DFT (r2SCAN) run on AlGa3O10Si2 (space group Pnn2) finished: mean distance from Ga to its 5 nearest neighbours = 1.927 Å